According to r²SCAN, the point defect Mo_C in 4H-SiC (Wyckoff 2b site, 4-fold coordinated by Si, mean neighbour distance 1.88 Å) has a Bader charge on Mo for defect charge state q = +3 of 0.29 e, a Bader charge on Mo for defect charge state q = +2 of 0.03 e, a Bader charge on Mo for defect charge state q = +1 of -0.18 e, a Bader charge on Mo for defect charge state q = 0 of -0.54 e and a Bader charge on Mo for defect charge state q = -1 of -0.35 e.

According to r²SCAN+rVV10, the point defect Mo_i in zinc-blende InP [F-43m, No. 216] has a Bader charge on Mo for defect charge state q = +3 of 0.85 e, a Bader charge on Mo for defect charge state q = +2 of 0.73 e and a Bader charge on Mo for defect charge state q = +1 of 0.58 e.

At the r²SCAN level, the point defect Mo_Y in C-type Y2O3 (at the 8a Wyckoff position with 6 O nearest neighbours, average distance 2.28 Å) shows a Bader charge on Mo for defect charge state q = +3 of 2.89 e, a Bader charge on Mo for defect charge state q = +2 of 2.61 e, a Bader charge on Mo for defect charge state q = +1 of 2.27 e, a Bader charge on Mo for defect charge state q = 0 of 1.87 e and a Bader charge on Mo for defect charge state q = -1 of 1.46 e.

At the r²SCAN level, interstitial Mo in wurtzite ZnO [P63mc] (remark: the guest may have taken a host atom's site; this charge state isn't settled) shows a Bader charge on Mo for defect charge state q = +6 of 2.79 e, a Bader charge on Mo for defect charge state q = +5 of 2.51 e and a Bader charge on Mo for defect charge state q = +4 of 2.17 e.

According to r²SCAN, interstitial Mo in wurtzite BeO [P63mc] (remark: the guest may have taken a host atom's site) has a Bader charge on Mo for defect charge state q = +5 of 2.54 e and a Bader charge on Mo for defect charge state q = +4 of 2.16 e.

At the r²SCAN level, Mo on Y's site in YAl3N4 [Cm] (an ordered alloy) shows a Bader charge on Mo for defect charge state q = +3 of 2.25 e, a Bader charge on Mo for defect charge state q = +2 of 2.01 e and a Bader charge on Mo for defect charge state q = +1 of 1.75 e.

At the r²SCAN level, the point defect Mo_i in GaAl7N8 [Cm, No. 8] (ordered alloy) (remark: the guest may have taken a host atom's site) shows a Bader charge on Mo for defect charge state q = +5 of 2.08 e.

At the r²SCAN+rVV10 level, the point defect Mo_i in alpha-As2Se3 (remark: this charge state isn't settled) shows a Bader charge on Mo for defect charge state q = 0 of 1.03 e.

According to r²SCAN, interstitial Mo in zinc-blende AlP [F-43m] has a Bader charge on Mo for defect charge state q = +3 of 0.68 e, a Bader charge on Mo for defect charge state q = +2 of 0.36 e, a Bader charge on Mo for defect charge state q = +1 of 0.03 e and a Bader charge on Mo for defect charge state q = 0 of -0.29 e.

According to r²SCAN+rVV10, the added Mo atom (originally bonded to 4 Mo) carrying 1 HCOO on Mo(110) carrying one adatom (surface unit cell of 1.75 nm²) has a QTAIM charge of the Mo atom of 0.43 e, a Σq_Bader over the ligands of -1.25 e, a displacement of the Mo atom toward the vacuum of 0.05 angstrom, a shortest surface bond of the Mo atom of 2.37 angstrom and a number of unbroken bonds between the Mo atom and the surface of 4.